crystal, case, method, remark, result
Te diffusion in bulk fcc Ag, -, GGA-PBEsol, the same calculation in r2SCAN missed its lab check, "Arrhenius activation energy for diffusion, including any point-defect formation term 1.45 eV"
Mo self-diffusion along the Σ11 (113)[1-10] symmetric tilt grain boundary in bcc Mo, -, r²SCAN, this method missed its lab check, Q = E_f + E_m along [11̄0] (E_f = 0 if no defect must form) 2.02 eV; Q = E_f + E_m along [332̄] (E_f = 0 if no defect must form) 2.27 eV; change in diffusion activation energy from bulk to boundary (direction of lowest activation energy) -2.39 eV
Zn grain-boundary diffusion in fcc Cu along the Σ5 (210)[001] symmetric tilt boundary, -, r²SCAN, this method missed its lab check; may depend on the cell's width, "Q = E_f + E_m along [001] (E_f = 0 if no defect must form) 0.85 eV; change in diffusion activation energy from bulk to boundary (direction of lowest activation energy) -1.05 eV; activation energy in the easiest direction minus the bulk value, plus the segregation energy -1.22 eV"
Al self-diffusion along the Σ13 (510)[001] symmetric tilt grain boundary in fcc Al, -, RPBE, the same calculation in r2SCAN missed its lab check, Q = E_f + E_m along [001] (E_f = 0 if no defect must form) 0.15 eV; Q = E_f + E_m along [15̄0] (E_f = 0 if no defect must form) 0.90 eV; change in diffusion activation energy from bulk to boundary (direction of lowest activation energy) -1.09 eV
Cr transport along the Σ9 (221) symmetric [11̄0]-tilt grain boundary in face-centered cubic Au, -, RPBE, the same calculation in r2SCAN missed its lab check, Q = E_f + E_m along [11̄0] (E_f = 0 if no defect must form) 0.84 eV; Q = E_f + E_m along [114̄] (E_f = 0 if no defect must form) 0.91 eV
Ni lattice diffusion in bcc W, -, RPBE, the same calculation in r2SCAN missed its lab check, "Arrhenius activation energy for diffusion, including any point-defect formation term 4.53 eV"
O diffusion along the Σ5 (001) twist grain boundary in fcc Rh, -, GGA-PBEsol, the same calculation in r2SCAN missed its lab check, "Q = E_f + E_m along [310] (E_f = 0 if no defect must form) 1.24 eV; Q = E_f + E_m along [1̄30] (E_f = 0 if no defect must form) 1.24 eV; change in diffusion activation energy from bulk to boundary (direction of lowest activation energy) -0.25 eV; activation energy in the easiest direction minus the bulk value, plus the segregation energy -1.73 eV"
Cu diffusion along the (11-24)[1-100] symmetric tilt grain boundary in hcp Ru, -, GGA-PBEsol, the same calculation in r2SCAN missed its lab check, "Q = E_f + E_m along [11̄00] (E_f = 0 if no defect must form) 2.77 eV; Q = E_f + E_m along [224̄3̄] (E_f = 0 if no defect must form) 2.42 eV; change in diffusion activation energy from bulk to boundary (direction of lowest activation energy) -2.60 eV; activation energy in the easiest direction minus the bulk value, plus the segregation energy -3.18 eV"
Mo self-diffusion along the coincidence interface of Mo(110) with Si-terminated 3C-SiC(111), "surface cell ratio 6:5, misorientation 19.5°, ε1 = 2.3% and ε2 = 0.2% in SiC", GGA-PBEsol, the same calculation in r2SCAN missed its lab check; an idealized interface, Q = E_f + E_m along [1̄11] (E_f = 0 if no defect must form) 2.51 eV; Q = E_f + E_m along [11̄2] (E_f = 0 if no defect must form) 2.62 eV; change in diffusion activation energy from bulk to boundary (direction of lowest activation energy) -1.71 eV